First-principles data

- SnHg3Se4 in I-42m, Au substituting for Hg (site 2 of 2), 1 in 12: hybrid DFT (HSE06) calculated widest gap near the Fermi level 0.486 eV, calculated gap between filled and empty levels 0.000 eV
- Ti$_2$LaKO$_6$ in Imm2: hybrid DFT (HSE06) calculated widest gap near the Fermi level 3.447 eV, calculated gap between filled and empty levels 3.447 eV
- ZnCd$_2$Mg$_3$Te$_6$ in P-4m2, point defect Zn$_\text{Mg}$ (q = 0) (site 2 of 2), 48-atom supercell: LC-ωPBE calculated widest gap near the Fermi level 6.848 eV, calculated gap between filled and empty levels 6.848 eV
- Al$_3$Ga$_4$P$_3$As$_4$ in Cm: DFT (r2SCAN) calculated widest gap near the Fermi level 1.725 eV, calculated gap between filled and empty levels 1.725 eV
- orthorhombic SiAs$_2$, point defect In$_\text{Si}$ (site 1 of 2), 1/16 substitution: r2SCAN+D3(BJ) calculated widest gap near the Fermi level 0.832 eV, calculated gap between filled and empty levels 0.000 eV
- SnTiZrS$_6$, point defect Br$_\text{S}$ (site 1 of 2) in a sheet, 1/24 substitution: hybrid DFT (HSE06) calculated widest gap near the Fermi level 1.068 eV, largest spin moment on one atom 0.212 μB
- In$_2$Sc$_2$Y$_3$N$_7$ in Imm2: hybrid DFT (HSE06) calculated widest gap near the Fermi level 1.738 eV, calculated gap between filled and empty levels 1.738 eV
- PtZr$_2$S$_6$ in P-3m1, point defect Vac$_\text{Pt}$ (q = 0), 36-atom supercell: PBEsol0 calculated widest gap near the Fermi level 1.579 eV, calculated gap between filled and empty levels 1.579 eV
- Sr2ZnGe2OS6 in P-421m, N substituting for S (next to 1 Ge), 1 in 12: HLE16 calculated widest gap near the Fermi level 1.599 eV, calculated gap between filled and empty levels 1.599 eV; vs expt.: undoped Sr2ZnGe2OS6 (tetragonal, P-421m): band gap = 3.3 eV
- KNa2ScBr6 in R3, neutral Na vacancy (site 2 of 2), 40-atom cell: DFT (r2SCAN) calculated widest gap near the Fermi level 3.751 eV, calculated gap between filled and empty levels 0.000 eV
- SnPbSr$_2$O$_6$ in P2$_1$/c: PBE0 calculated widest gap near the Fermi level 2.981 eV, calculated gap between filled and empty levels 2.981 eV
- HfSn3O8 in P2: N12 calculated widest gap near the Fermi level 2.400 eV, calculated gap between filled and empty levels 2.400 eV
- Si in C2/m: DFT (r2SCAN) calculated widest gap near the Fermi level 0.821 eV, calculated gap between filled and empty levels 0.821 eV; vs expt.: Si (diamond-type): band gap = 1.1 eV (indirect)
- Ge$_9$Si$_7$ in P3m1, point defect In$_\text{Ge}$ (site 6 of 9), 1/27 substitution: hybrid DFT (HSE06) calculated widest gap near the Fermi level 0.350 eV, calculated gap between filled and empty levels 0.000 eV
- Ni$_2$BaP$_2$O$_8$ in R-3, point defect Ge$_\text{P}$, 1/8 substitution: BEEF-vdW (remark: not the ground state) calculated widest gap near the Fermi level 1.196 eV, calculated gap between filled and empty levels 0.140 eV
- MgFr$_2$S$_2$ in Ibam, point defect Te$_\text{S}$, 1/12 substitution: hybrid DFT (HSE06) calculated widest gap near the Fermi level 2.990 eV, calculated gap between filled and empty levels 2.990 eV